Simulation summary

Formula & Symmetry & Case & Method & Remark & Result \\
\hline
ordered Ge$_{0.4}$Si$_{0.6}$ & #119 & neutral germanium self-interstitial, supercell size: 50 atoms & HSE06 & - & calculated maximum bandgap in the neighbourhood of the Fermi energy 0.848 eV; calculated energy gap between occupied and unoccupied states 0.000 eV \\
AlGa$_{6}$La & #123 & mercury incorporated on the gallium sublattice (next to 2 Al and 3 Ga), 1 in every 24 substituted & HSE06 & - & substitution energy 0.20 eV \\
AlSe (aluminium monoselenide) & #166 & - & rVV10 & doubtful: it relaxed to a cell whose proportions differ from the given one's by over 8% & calculated VBM–CBM gap 1.13 eV \\
ordered W$_{0.2}$Mo$_{0.8}$Ge$_{2}$(010) slab & #69 & 8.2 Å thin film & HSEsol & - & electronic DOS in a window of about ±0.2 eV centered on the Fermi energy 0.381 states/eV per atom \\
Li2SrSe2 & P-3m1 & (11-20) surface, 12.9 Å film & r2SCAN & - & electron affinity 1.67 eV \\
KMgAgS2 & P2/c & neutral S-on-Ag antisite, 40-atom cell & LDA & - & total spin magnetic moment of the cell 1 Bohr magnetons; largest on-site spin moment 0.216 Bohr magnetons \\
Au4CuSn3 & P-6m2 & neutral Cu-on-Sn antisite (site 1 of 2), 32-atom cell, from the pure elements & r2SCAN & doubtful & defect formation enthalpy ΔH$_{f}$ 0.86 eV \\
Ru$_{3}$V(0001) slab & #194 & 4.2 Å thin film & r²SCAN+SOC & - & electronic DOS in a window of about ±0.2 eV centered on the Fermi energy 1.228 states/eV per atom \\
GaAgRbF$_{6}$ & #5 & - & LDA & doubtful: it includes the strain energy of another functional's geometry & heat of formation -2.28 eV atom⁻¹ \\
Si$_{6}$C & #160 & - & rev-vdW-DF2 & - & electronic DOS in a window of about ±0.4 eV centered on the Fermi energy 0.092 states/eV per atom \\
Ni$_{8}$PtCo$_{2}$ & #12 & - & HSE06 & doubtful: the cells may be in different spin or electronic states, so their differences needn't come from the stated change & degree of spin polarisation around E$_{F}$ -41.71 %; largest on-site spin moment 2.158 Bohr magnetons \\
PtSbAs & P213 & (001) surface, 12.4 Å film & rMS-RPBEl & - & ionisation energy 4.73 eV \\
TaBa$_{2}$N$_{3}$(001) slab & #15 & 19.7 Å thin film & HSE06 & - & calculated E$_{g}$^dir 2.846 eV \\
VBa$_{2}$O$_{4}$ & #139 & - & r2SCAN & - & net magnetic moment μ 0.14 μB/atom \\
Co$_{6}$Ru & #148 & - & SevenNet-l3i5 (machine-learned potential) & - & volume per atom 11.2 Å^3/atom \\
VMo & Fd-3m & - & OFR2 & - & electronic DOS in a window of about ±0.4 eV centered on the Fermi energy 0.916 states/eV per atom \\
AlGaMn & #131 & neutral hydrogen in an interstitial position, supercell size: 24 atoms & PBEsol & - & electronic DOS in a window of about ±0.4 eV centered on the Fermi energy 0.517 states/eV per atom; degree of spin polarisation around E$_{F}$ 3.61 %; total spin magnetic moment of the cell 9.651 Bohr magnetons; largest on-site spin moment 1.481 Bohr magnetons \\
Al$_{4}$NiRh$_{2}$Ir & #166 & - & r2SCAN & - & lattice parameter a 4.189 Å; unit cell dimension c 20.52 Å; crystallographic density D$_{x}$ 9.021 g cm⁻³; average nearest-neighbor distance 2.532 Å; minimum interatomic distance 2.522 Å \\
ordered YGa$_{1.5}$Al$_{1.5}$ & #47 & neutral yttrium vacancy, supercell size: 32 atoms & HSE06 & - & electronic DOS in a window of about ±0.4 eV centered on the Fermi energy 0.293 states/eV per atom \\
Zn$_{2}$Rh$_{5}$Ti(100) slab & #139 & 5.9 Å thin film & HSE06 & - & electronic DOS in a window of about ±0.2 eV centered on the Fermi energy 0.711 states/eV per atom \\
PtRuO$_{4}$ & #14 & - & MACE-MPA-0 (machine-learned potential) & - & volume per atom 11.1 Å^3/atom \\
Cu$_{2}$Sr$_{3}$O$_{5}$(010) slab & #71 & 5.9 Å thin film & GAM & doubtful: it includes the strain energy of another functional's geometry & surface energy per unit area 0.84 J m-2 \\
NiPdP & - & slab model of the (100) surface, ca. 14 Å thick, in the ordered crystal's own setting & optB88-vdW & - & electronic DOS in a window of about ±0.2 eV centered on the Fermi energy 0.464 states/eV per atom \\
Pt$_{3}$CaSi & #107 & neutral oxygen in an interstitial position, supercell size: 25 atoms & r2SCAN & - & greatest distance moved by any host atom 0.274 Å \\